{"compound": "TlCl", "space_group": "Fm3̄m, cubic", "system": "(001) surface, 9.5 Å thick film", "method": "DFT-r2SCAN", "electron affinity [eV]": 2.6}
{"compound": "B₂NP", "space_group": "Pmn2₁, orthorhombic", "system": "(100) surface, 4.3 Å thick film", "method": "DFT-r2SCAN", "electron affinity [eV]": 5.0}
{"compound": "SrAg2Te2", "space_group": "C2/c", "system": "(001) surface, 13.5 Å film", "method": "HISS", "electron affinity [eV]": 3.2}
{"compound": "wurtzite CdO", "space_group": "P6₃mc, hexagonal", "system": "(101̄0) surface, 12.6 Å thick film", "method": "DFT-HSE06", "electron affinity [eV]": 4.9}